{"formula": "CaRu2P2", "sg": "I4/mmm, No. 139", "xc": "DFT-LDA", "repulsive spin-fluctuation interaction strength μs": 0.04}
{"formula": "Ho2Ni3B6", "sg": "Cmmm", "xc": "DFT-LDA", "repulsive spin-fluctuation interaction strength μs": 0.27}